Computed values

compound & symmetry & method & computed smallest direct gap [eV] \\
\hline
BiIn$_2$GaS$_6$ & R3 & GGA-PBE & 1.461 \\